DFT results

CsKNb2O6 in R3m by HSE06 -> calculated VBM–CBM gap 4.22 eV
Cs2KRbAu4Se4 in Imm2, +2% uniaxial strain along [100] by TASK -> calculated VBM–CBM gap 3.16 eV
hexagonal GeSb4Te7 in P-3m1, +2.4% uniaxial strain along [1-100], other dimensions held by rVV10 (remark: doubtful: the gap is so narrow that the bands may be crossed or inverted) -> calculated VBM–CBM gap 0.10 eV; vs experimental value: GeSb4Te7 (amorphous): optical gap = 0.5 eV (film, optical transmission)
AsGeNi6 in No. 123, on the lattice of Ni6SnAs by GGA-PBEsol -> calculated VBM–CBM gap 0.00 eV